Relaxed structures from a DFT study of Cu substituting for Mo at the coincidence interface of tetragonal MoSi2(110) with O-terminated α-quartz SiO2(0001)

They can include metastable forms and reference structures, such as a clean host or a free molecule. Learned potentials proposed many of the starting structures, and made any amorphous part.

A slab (CuMo46O84Si129, net moment 1.7 μB), relaxed in r2SCAN with the first 48 atoms held:
260
Lattice="13.5521 0 0 6.7438 11.755 0 0 0 35.76" pbc="T T F"
Si 11.735 5.017 15.068
Si 16.52 6.663 15.313
Si 7.005 3.799 15.428
Si 12.997 10.16 15.391
Si 10.858 0.272 15.528
Si 2.146 1.629 15.549
O 11.549 3.495 15.582
Si 7.978 8.313 15.636
O 16.354 5.294 16.173
O 13.618 8.91 16.209
O 2.365 0.235 16.319
O 11.591 6.006 16.345
O 16.378 7.924 16.29
O 7.434 2.557 16.372
O 6.739 5.064 16.422
O 17.234 10.795 16.534
O 12.468 11.173 16.567
O 11.331 1.356 16.683
O 1.94 2.75 16.739
O 8.478 7.139 16.692
O 7.2 9.367 16.652
Si 11.523 3.014 17.177
Si 16.282 5.297 17.862
Si 13.972 9.064 17.891
Si 16.12 10.508 17.946
Si 11.7 5.409 17.984
Si 7.162 2.565 18.054
Si 7.144 5.148 18.103
Si 9.457 6.569 18.131
Si 7.121 10.484 18.069
Si 11.685 10.558 18.084
Mo 9.457 11.721 18.245
Si 2.705 2.8 18.276
Mo 13.926 4.008 18.313
Mo 7.139 7.89 18.349
Mo 16.287 7.909 18.286
Mo 18.447 11.67 18.331
Mo 7.171 0.005 18.384
Mo 4.936 3.928 18.43
Mo 9.439 3.941 18.351
Si 13.987 6.564 18.393
Mo 11.673 7.933 18.424
Si 9.317 1.348 18.528
Si 4.974 1.372 18.454
Si 4.962 6.47 18.463
Si 9.544 9.224 18.472
Si 18.451 9.164 18.571
Si 13.327 1.708 18.715
O 4.016 2.937 6.503
O 4.983 1.681 6.689
O 5.43 7.737 6.849
O 13.778 0.62 6.861
O 8.917 5.31 6.885
O 11.011 8.505 6.964
O 15.113 11.373 7.111
O 15.076 5.352 7.188
O 7.629 11.167 7.71
Si 4.437 2.478 7.995
O 8.365 6.205 8.111
O 17.598 9.545 8.066
O 11.453 7.615 8.234
O 15.636 4.369 8.335
Si 5.096 8.264 8.332
Si 9.088 4.779 8.403
O 16.239 9.177 8.432
Si 13.549 0.546 8.459
Si 10.581 8.977 8.451
Si 15.379 10.636 8.486
Si 14.604 5.574 8.723
O 5.474 3.344 8.863
O 3.424 1.704 8.971
O 8.167 3.588 8.971
O 9.08 8.892 8.964
O 12.125 0.212 9.082
O 10.52 4.709 9.107
O 6.4 8.836 9.104
O 13.124 5.21 9.182
O 11.35 10.198 9.179
O 4.349 7.21 9.313
O 14.047 10.127 9.271
O 14.312 1.579 9.431
O 16.23 11.613 9.48
O 15.199 6.771 9.617
Si 6.769 3.548 9.796
Si 7.784 8.754 9.907
Si 11.771 5.092 10.046
Si 2.242 1.772 10.06
Si 12.689 10.221 10.107
Si 10.927 0.046 10.151
Si 16.66 7.014 10.311
O 6.629 4.959 10.571
O 7.831 7.362 10.731
O 6.848 2.326 10.844
O 2.296 3.209 10.78
O 11.479 6.481 10.828
O 7.868 9.999 10.948
O 10.855 1.415 11.003
O 12.665 11.582 10.989
O 2.452 0.576 11.138
O 11.97 3.876 11.102
O 3.41 5.645 11.134
O 12.578 8.937 11.086
O 17.999 10.535 11.126
O 16.551 8.27 11.335
Si 7.286 6.074 11.529
Si 6.497 1.09 11.808
Si 2.718 4.364 11.816
Si 12.039 7.621 11.831
Si 11.323 2.639 11.919
Si 8.498 11.106 11.929
Si 17.296 9.471 12.123
O 8.593 5.431 12.247
O 14.877 4.828 12.497
O 7.88 0.684 12.564
O 6.131 6.503 12.574
O 13.29 7.016 12.647
O 10 3.186 12.686
O 3.794 3.756 12.848
O 10.801 8.072 12.795
O 7.248 11.663 12.8
O 5.359 1.562 12.872
O 12.451 2.078 12.945
O 9.647 10.471 12.885
O 16.195 10.282 13.002
O 18.442 8.821 13.083
Si 9.336 4.508 13.334
Si 14.185 5.94 13.437
Si 15.328 11.48 13.645
Si 13.247 0.927 13.744
Si 4.567 2.671 13.743
Si 5.538 7.473 13.715
Si 10.364 9.306 13.743
O 10.549 5.351 14.017
O 15.357 6.734 14.196
O 8.231 4.088 14.432
O 13.206 5.15 14.447
O 11.713 9.812 14.477
O 14.146 10.862 14.54
O 12.171 0.049 14.614
O 9.581 0.608 14.608
O 4.425 6.691 14.582
O 6.83 7.838 14.637
O 14.326 1.654 14.708
O 3.459 1.943 14.673
O 5.637 3.47 14.652
O 9.279 8.84 14.87
Mo 1.567 1.972 20.505
Si 8.335 3.289 20.509
Si 12.816 3.396 20.533
Si 6.064 4.568 20.539
Si 10.572 4.59 20.456
Si 15.079 4.619 20.506
Mo 8.318 5.915 20.545
Si 10.584 7.222 20.537
Si 15.124 7.238 20.53
Si 8.278 8.504 20.546
Si 12.83 8.549 20.516
Si 8.318 11.128 20.506
Si 12.836 11.113 20.516
Si 17.317 11.126 20.5
Si 8.297 0.643 20.62
Si 3.797 0.654 20.56
Mo 6.051 1.976 20.63
Mo 10.6 1.964 20.602
Si 3.814 3.318 20.574
Mo 3.803 5.922 20.625
Mo 12.84 5.935 20.569
Si 6.074 7.207 20.588
Si 17.302 8.513 20.631
Mo 6.064 9.82 20.629
Mo 10.553 9.837 20.638
Mo 15.095 9.822 20.623
Si 12.839 0.566 20.679
Mo 2.675 0.047 22.843
Si 4.95 1.333 22.82
Si 9.478 1.344 22.806
Si 13.996 1.357 22.823
Si 2.666 2.643 22.803
Si 7.188 2.629 22.84
Si 11.709 2.643 22.843
Mo 4.929 3.941 22.846
Mo 9.451 3.938 22.808
Mo 13.972 3.943 22.808
Si 7.196 5.253 22.784
Si 11.714 5.259 22.782
Si 16.225 5.262 22.843
Si 9.422 6.545 22.761
Si 4.913 6.555 22.83
Si 13.955 6.565 22.774
Mo 7.181 7.855 22.849
Mo 11.7 7.866 22.819
Si 9.437 9.177 22.815
Si 13.97 9.188 22.793
Si 18.482 9.17 22.84
Si 11.697 10.482 22.848
Si 16.204 10.472 22.816
Mo 7.205 0.034 22.869
Mo 11.722 0.037 22.855
Mo 16.22 7.866 22.869
Si 7.184 10.46 22.866
Si 10.552 4.592 25.023
Mo 8.311 5.885 25.043
Mo 12.841 5.913 25.05
Si 10.587 7.22 25.02
Si 12.808 8.518 25.045
Si 3.787 0.654 25.096
Si 8.333 0.68 25.144
Si 12.851 0.687 25.089
Mo 1.562 2.01 25.073
Mo 6.057 1.974 25.128
Mo 10.6 2.024 25.128
Si 3.808 3.3 25.138
Si 8.322 3.292 25.074
Si 6.017 4.574 25.061
Si 15.089 4.618 25.103
Mo 3.788 5.91 25.103
Si 6.062 7.215 25.141
Si 15.111 7.258 25.077
Si 8.299 8.481 25.121
Mo 6.067 9.831 25.058
Mo 10.557 9.813 25.076
Mo 15.083 9.851 25.092
Si 8.294 11.117 25.122
Si 17.379 11.148 25.094
Si 12.824 3.311 25.175
Si 17.351 8.547 25.185
Si 12.832 11.137 25.158
Si 13.957 1.552 27.221
Si 7.111 5.127 27.185
Si 11.642 5.229 27.177
Si 9.509 6.569 27.19
Mo 11.715 7.804 27.242
Si 13.857 9.217 27.247
Si 16.346 10.596 27.241
Mo 11.79 0.172 27.309
Si 2.703 2.463 27.348
Si 7.222 2.617 27.341
Mo 9.446 3.994 27.276
Mo 13.945 4.072 27.348
Si 13.984 6.665 27.256
Si 7.114 10.183 27.334
Mo 9.325 11.708 27.306
Mo 7.249 0 27.378
Si 4.909 1.165 27.375
Mo 4.909 3.887 27.366
Si 16.268 5.492 27.402
Si 4.868 6.664 27.375
Mo 7.268 7.645 27.368
Mo 16.113 8.006 27.355
Si 9.479 9.111 27.364
Si 11.582 10.386 27.393
Si 9.516 1.403 27.451
Cu 18.527 9.136 27.524
Mo 11.722 2.687 27.76
Si 0.418 0.061 28.989
Si 2.618 3.947 29.097
Si 8.32 5.842 29.066
Si 12.761 5.883 29.13
Si 15.194 9.732 29.113
Si 5.925 2.16 29.229

A slab (Mo47O84Si129, net moment 1.9 μB), relaxed in r2SCAN with the first 48 atoms held:
260
Lattice="13.5521 0 0 6.7438 11.755 0 0 0 35.76" pbc="T T F"
Si 11.735 5.017 15.068
Si 16.52 6.663 15.313
Si 7.005 3.799 15.428
Si 12.997 10.16 15.391
Si 10.858 0.272 15.528
Si 2.146 1.629 15.549
O 11.549 3.495 15.582
Si 7.978 8.313 15.636
O 16.354 5.294 16.173
O 13.618 8.91 16.209
O 2.365 0.235 16.319
O 11.591 6.006 16.345
O 16.378 7.924 16.29
O 7.434 2.557 16.372
O 6.739 5.064 16.422
O 17.234 10.795 16.534
O 12.468 11.173 16.567
O 11.331 1.356 16.683
O 1.94 2.75 16.739
O 8.478 7.139 16.692
O 7.2 9.367 16.652
Si 11.523 3.014 17.177
Si 16.282 5.297 17.862
Si 13.972 9.064 17.891
Si 16.12 10.508 17.946
Si 11.7 5.409 17.984
Si 7.162 2.565 18.054
Si 7.144 5.148 18.103
Si 9.457 6.569 18.131
Si 7.121 10.484 18.069
Si 11.685 10.558 18.084
Mo 9.457 11.721 18.245
Si 2.705 2.8 18.276
Mo 13.926 4.008 18.313
Mo 7.139 7.89 18.349
Mo 16.287 7.909 18.286
Mo 18.447 11.67 18.331
Mo 7.171 0.005 18.384
Mo 4.936 3.928 18.43
Mo 9.439 3.941 18.351
Si 13.987 6.564 18.393
Mo 11.673 7.933 18.424
Si 9.317 1.348 18.528
Si 4.974 1.372 18.454
Si 4.962 6.47 18.463
Si 9.544 9.224 18.472
Si 18.451 9.164 18.571
Si 13.327 1.708 18.715
O 4.011 2.946 6.504
O 4.977 1.69 6.684
O 13.778 0.621 6.861
O 8.918 5.309 6.887
O 5.434 7.737 6.85
O 11.013 8.503 6.966
O 15.115 11.375 7.111
O 15.075 5.351 7.188
O 7.629 11.168 7.71
Si 4.433 2.482 7.995
O 8.366 6.203 8.114
O 17.597 9.543 8.064
O 11.452 7.615 8.238
O 15.634 4.368 8.335
Si 5.096 8.264 8.332
Si 9.088 4.777 8.405
O 16.238 9.176 8.429
Si 13.547 0.545 8.46
Si 10.581 8.976 8.452
Si 15.378 10.636 8.485
Si 14.603 5.573 8.723
O 5.472 3.343 8.864
O 3.421 1.705 8.969
O 8.165 3.585 8.97
O 9.078 8.892 8.961
O 12.123 0.21 9.08
O 10.519 4.705 9.11
O 6.398 8.837 9.107
O 13.123 5.209 9.182
O 11.347 10.198 9.18
O 4.348 7.21 9.313
O 14.045 10.125 9.267
O 14.31 1.578 9.432
O 16.229 11.611 9.481
O 15.198 6.771 9.617
Si 6.768 3.548 9.796
Si 7.784 8.754 9.907
Si 11.77 5.091 10.047
Si 2.24 1.772 10.059
Si 12.688 10.221 10.105
Si 10.926 0.047 10.151
Si 16.659 7.014 10.311
O 6.63 4.96 10.569
O 7.832 7.362 10.731
O 6.845 2.329 10.848
O 2.295 3.209 10.779
O 11.478 6.481 10.828
O 7.87 9.998 10.948
O 10.855 1.418 10.998
O 12.668 11.582 10.987
O 2.452 0.577 11.138
O 11.972 3.877 11.105
O 3.41 5.645 11.135
O 12.578 8.937 11.085
O 17.999 10.538 11.128
O 16.551 8.271 11.334
Si 7.287 6.074 11.528
Si 6.497 1.089 11.808
Si 2.719 4.363 11.816
Si 12.039 7.621 11.831
Si 11.323 2.639 11.919
Si 8.499 11.107 11.929
Si 17.297 9.471 12.123
O 8.593 5.43 12.247
O 14.879 4.827 12.499
O 7.881 0.683 12.563
O 6.132 6.502 12.574
O 13.291 7.015 12.645
O 10 3.186 12.686
O 3.797 3.754 12.845
O 10.802 8.072 12.795
O 7.249 11.663 12.8
O 5.36 1.558 12.875
O 12.449 2.075 12.945
O 9.648 10.472 12.886
O 16.195 10.28 13.004
O 18.443 8.82 13.081
Si 9.336 4.508 13.334
Si 14.186 5.94 13.438
Si 15.328 11.48 13.645
Si 13.247 0.926 13.744
Si 4.568 2.669 13.743
Si 5.538 7.472 13.715
Si 10.364 9.306 13.743
O 10.549 5.351 14.016
O 15.357 6.735 14.197
O 8.231 4.089 14.432
O 13.206 5.151 14.447
O 11.713 9.812 14.478
O 14.146 10.863 14.54
O 12.172 0.048 14.615
O 9.581 0.608 14.607
O 4.424 6.691 14.581
O 6.83 7.838 14.638
O 14.325 1.653 14.709
O 3.459 1.943 14.672
O 5.637 3.469 14.652
O 9.279 8.84 14.87
Mo 1.567 1.97 20.506
Si 8.337 3.291 20.509
Si 12.814 3.395 20.531
Si 6.066 4.568 20.542
Si 10.571 4.592 20.457
Si 15.076 4.617 20.504
Si 10.585 7.223 20.545
Si 15.122 7.237 20.524
Si 8.28 8.502 20.547
Si 12.827 8.548 20.523
Si 8.317 11.127 20.504
Si 12.835 11.111 20.515
Si 17.315 11.126 20.496
Si 8.297 0.642 20.618
Si 3.797 0.653 20.558
Mo 6.053 1.975 20.628
Mo 10.599 1.962 20.603
Si 3.815 3.317 20.575
Mo 3.803 5.921 20.622
Mo 8.318 5.918 20.555
Mo 12.838 5.934 20.569
Si 6.077 7.206 20.586
Si 17.303 8.513 20.626
Mo 6.064 9.82 20.629
Mo 10.552 9.837 20.64
Mo 15.092 9.821 20.624
Si 12.837 0.567 20.679
Mo 2.672 0.043 22.844
Si 4.949 1.333 22.814
Si 9.478 1.342 22.805
Si 13.993 1.355 22.822
Si 2.666 2.64 22.803
Si 7.188 2.63 22.835
Si 11.709 2.645 22.842
Mo 4.93 3.94 22.844
Mo 9.453 3.941 22.81
Mo 13.97 3.941 22.804
Si 7.2 5.254 22.799
Si 11.713 5.263 22.789
Si 16.223 5.254 22.835
Si 4.916 6.547 22.819
Si 9.427 6.548 22.779
Si 13.95 6.564 22.771
Mo 11.7 7.868 22.833
Si 9.441 9.174 22.818
Si 13.965 9.184 22.804
Si 18.488 9.175 22.84
Si 11.699 10.479 22.849
Si 16.201 10.469 22.815
Mo 7.206 0.03 22.869
Mo 11.725 0.029 22.854
Mo 7.179 7.864 22.857
Mo 16.221 7.865 22.855
Si 7.178 10.461 22.86
Si 10.552 4.596 25.026
Si 15.104 7.24 25.03
Si 3.787 0.652 25.082
Si 8.326 0.69 25.133
Si 12.841 0.691 25.08
Mo 1.558 1.999 25.073
Mo 6.054 1.978 25.11
Mo 10.602 2.013 25.114
Si 3.812 3.289 25.139
Si 8.327 3.302 25.06
Si 6.038 4.571 25.086
Si 15.086 4.601 25.092
Mo 3.788 5.887 25.08
Mo 8.314 5.894 25.067
Mo 12.85 5.914 25.056
Si 6.051 7.2 25.128
Si 10.588 7.222 25.07
Si 8.309 8.484 25.111
Si 12.822 8.523 25.098
Si 17.385 8.531 25.112
Mo 6.036 9.816 25.123
Mo 10.56 9.815 25.084
Mo 15.089 9.837 25.101
Si 8.296 11.117 25.115
Si 17.358 11.136 25.094
Si 12.816 3.305 25.183
Si 12.836 11.138 25.156
Si 13.922 1.539 27.223
Si 11.644 5.234 27.168
Mo 16.269 7.969 27.234
Mo 7.212 0.07 27.345
Mo 11.768 0.086 27.283
Si 4.885 1.171 27.332
Si 7.242 2.662 27.283
Mo 9.473 3.981 27.251
Mo 13.954 4.064 27.343
Si 7.121 5.183 27.28
Si 9.49 6.594 27.314
Si 14.001 6.664 27.265
Mo 7.16 7.749 27.302
Mo 11.739 7.815 27.279
Si 16.246 10.664 27.295
Mo 9.334 11.712 27.296
Si 9.535 1.417 27.43
Si 2.684 2.456 27.355
Mo 4.922 3.865 27.374
Si 16.258 5.455 27.369
Si 4.915 6.543 27.39
Si 9.493 9.121 27.362
Si 13.977 9.245 27.403
Si 7.163 10.226 27.361
Si 11.619 10.399 27.385
Mo 11.718 2.706 27.826
Mo 18.387 9.167 27.794
Si 0.406 0.099 29.047
Si 2.639 3.944 29.092
Si 12.793 5.777 29.136
Si 6.012 2.061 29.17
Si 8.334 5.811 29.167
Si 15.642 9.42 29.254
